## kesterite Cu2ZnSiTe4
r²SCAN+rVV10 results
net magnetic moment μ: 0.0 μB per atom

## Li4Mn5O12 (space group C2)
r²SCAN+U results
remark: the magnetic order is undecided
maximum magnetic moment on an individual atom: 2.68 μ_B
saturation magnetization: 0.89 T

## BaB2O3F2 (space group #185)
DFT-PBE results
volume per atom: 11 A^3/atom

## (H3O)YF4 (space group #9)
DFT-PBE results
density ρ: 3.22 g/cc
E_hull (compound itself excluded from the hull): 65 meV per atom
cohesive energy (E_coh): 4.57 eV atom⁻¹